* CH3 adsorbed on Ru(0001) precovered with 1.3 cod per nm², 1.59 nm² cell, cod: 1,5-cyclooctadiene: rev-vdW-DF2 (remark: this method missed its lab check on clean surfaces; the clean surface's cell may differ in width) change in adsorption energy from the clean surface (positive if weaker) 0.26 eV